Simulation summary

compound & symmetry & method & result \\
\hline
Mg2Ga5 & I4/mmm & r²SCAN & resistivity times mean free path along worst axis 30.3 ×10⁻¹⁶ Ω m² \\
Pd12Cu3Zn & P4/mmm, no. 123 & r²SCAN & computed band gap 0.0 eV \\
Cr2Si2O7 & C2/m, no. 12 & r2SCAN+U & gap slope with pressure 13.7 meV/GPa; computed gap slope with log volume -2.64 eV; computed least direct gap slope with log volume -2.77 eV; log moment slope with log volume 0.21; hydrostatic bulk modulus 192 GPa \\
SrIrSn3 & I4mm, no. 107 & r²SCAN & colour CIELAB (L*) 77; colour CIELAB (a*) 1; colour CIELAB (b*) 1; colour CIELAB (C*) 1 \\
Gd2FeCo2 & Immm & r²SCAN & volume 18 Å³ per atom \\
Ca2Mg6Zn & C2/m, no. 12 & r²SCAN & interband ε2 (0.5 eV) 119; interband ε2 (0.75 eV) 86; interband ε2 (1 eV) 48; interband ε2 (1.25 eV) 28; interband ε2 (1.5 eV) 19; interband ε2 (2 eV) 9.4 \\
K2OsCOBr5 & Pnma, no. 62 & HSE & computed band gap 2.0 eV \\
Cs2Ag2ZrSe4 & C222, no. 21 & r2SCAN+rVV10 & volume 31 Å³ per atom \\
Nb12WSn3 & Pmmm, no. 47 & r²SCAN & volume 18 Å³ per atom \\
titanite-type MnSi2O5 & - & HSE & computed least direct gap 5.42 eV \\
Ba3GdTiS6 & R-3c, no. 167 & r2SCAN+rVV10 & field gradient Vzz (S) 1.82 ×10²¹ V/m²; field gradient's asymmetry (S) 0.75; quadrupole coupling size (S) 3.05 MHz; highest NQR line (S) 1.66 MHz \\
Zr2CuAs4 & P-4m2, no. 115 & r²SCAN & absorption of a small sphere in water (400 to 700 nm) 13 μm²/μm³; absorption of a small sphere in water (700 to 1350 nm) 4.0 μm²/μm³ \\
NaTlUCl6 & P-31c, no. 163 & r2SCAN+U & magnetic moment 0.2 μB per atom \\
BaZrF6 & Cmme & r²SCAN & hole mass (along a) 1.4 m_e; hole mass (along c) 9.1 m_e; hole mass (along b) 19 m_e \\
Zr2ZnAl3 & P63/mmc, no. 194 & r²SCAN & field gradient Vzz (Zr) -3.08 ×10²¹ V/m²; field gradient's asymmetry (Zr) 0.00; quadrupole coupling size (Zr) 13.1 MHz; highest NQR line (Zr) 3.93 MHz; field gradient Vzz (Zn) 3.57 ×10²¹ V/m²; field gradient's asymmetry (Zn) 0.00 \\
Zr3Ni4Si2 & P-62m & r²SCAN & permittivity at 633 nm (ε1) 5.2; permittivity at 633 nm (ε2) 31 \\